Simulation summary

| Formula | Space group | Case | Method | Remark | Result |
|---|---|---|---|---|---|
| FeB-type HfB | #62 | (101) face | r²SCAN | - | r2SCAN energy change on adsorption of CH4 without dissociation -0.25 eV |
| TaNb2O7F | #65 | (100) face | r²SCAN | - | surface energy 0.61 J/m^2 |
| WBe8Si7As12P4 | P1 | - | r²SCAN | - | E_f -0.24 eV/atom |
| Er2FeGa8 | P4/mmm | (113) surface | r²SCAN | - | surface energy 1.13 J/m^2 |
| sigma-phase Nb2Al | - | (001) face | r²SCAN | - | surface energy 2.38 J/m^2 |
| NdLu2Ni9 | #166 | - | r²SCAN | - | E_f -0.37 eV/atom |
| ZrNi2Al5 | #139 | - | r²SCAN | - | calculated density 4.93 g/cm³; signed distance to the hull of all other phases (positive above) 3 meV per atom; cohesive energy of the solid 4.74 eV/atom; total density of states (TDOS) at E_F 0.29 per eV per atom |
| Ag2HgSnTe2S2 | #1 | (010) face | r2SCAN+rVV10 | - | surface energy 0.38 J/m^2 |
| Ga(IO3)3 | #173 | - | r²SCAN | - | shear modulus 20 GPa; E 52 GPa |
| CuGeAsTe | #24 | - | r2SCAN+rVV10 | - | net magnetization 0.00 μB/atom |
| TiTaSe4 | #10 | - | optB86b-vdW | - | E_f -0.98 eV/atom |
| MgB7 | Imma | interstitial O | the study of a defect (r2SCAN, against HSE06's band edges) | - | E_form (mid-gap Fermi level, growth conditions favoring the defect) 0.94 eV; interstitial formation energy at mid-gap (elemental reference) -4.05 eV |
| BaGaGe | P63/mmc | (11-20) surface | r²SCAN | - | workfunction 3.23 eV |
| ErAsSe | #62 | - | r2SCAN+rVV10 | 4f moments left out | net magnetization 0.00 μB/atom |
| CaMg4Au2 | #136 | (100) face | r²SCAN | - | surface energy 0.84 J/m^2 |
| Pb15NiS48 | #1 | (111) face, no spin | r2SCAN+rVV10 | - | surface energy 0.18 J/m^2 |